Calculated properties

Compound  Symmetry  Case  Theory  Remark  r2SCAN dissociative adsorption energy of H₂S (adjacent fragments) [eV]
Ca2 In8 Ni1 (001) surface  P4/mmm  -  r2SCAN  on the CaIn side of (001), S next to Ca, H to In  -0.69
In1 Ni1 Pr1 (112̄1) surface  P6̄2m  -  r2SCAN  on the PrNi side of (11−21), S next to Ni and Pr, H to In and Pr  -2.06
Tb5Pd2Bi  I4/mcm  (001) surface  r2SCAN  on the Bi side of (001), S next to Tb, H to Pd and Tb  -2.35
Ni1 Si2 Y1 (131) surface  Cmcm  -  r2SCAN  on (131), S next to Y, H to Ni, Si and Y  -1.50
In4 La1 Ni1 (112) surface  Cmcm  -  r2SCAN  on (112), S next to La and Ni, H to In and La  -1.51
Cu3 Pt4 Si1 (114) surface  I4/mmm  -  r2SCAN  on (114), next to Cu and Pt  -1.59
Ge2 Lu1 Ni1 (105) surface  Immm  -  r2SCAN  on (105), next to Lu and Ni  -1.32
Ga4 Ni1 Tm1 (112) surface  Cmcm  -  r2SCAN  on (112), S next to Ni and Tm, H to Ga and Tm  -1.44